DFT results

DFT (PBEsol) run on rhombohedral Ca3MoO6 (R-3, no. 148) finished: electron effective mass = 1.66 m_e
optPBE-vdW run on γ-TiAl (P4/mmm), Co substituting for Al, 1 in 16 finished: density of states within about 0.4 eV of the Fermi level = 0.922 states/eV per atom, spin polarisation near the Fermi level = 0.63 %, net spin moment of the cell = 0.923 μB, largest spin moment on one atom = 0.712 μB